Computed values

We ran r²SCAN on TiCrAs [P-62m] and found that its maximum local magnetic moment is 2.55 Bohr magnetons, its μ0M is 0.55 T, its magnitude of the spin polarisation P at the Fermi energy is 51 % and its FM stabilisation energy against the most favourable competing order is 39 meV per magnetic atom.
When Ti2NbC3 [Pnma, orthorhombic] is calculated with r²SCAN, the ρ_calc is 5.90 g/cm^3, the energy relative to competing phases is -2 meV/atom, the cohesive energy (E_coh) is 7.34 eV atom⁻¹ and the density of states at the Fermi energy is 0.25 per eV per atom.
We ran r²SCAN on ScCr2Co [Pmma] and found that its heat of formation is -0.1 eV atom⁻¹.
We ran r2SCAN+rVV10 on MnAlSiPS3 [P3m1, trigonal] and found that its calculated band gap is 1.2 eV.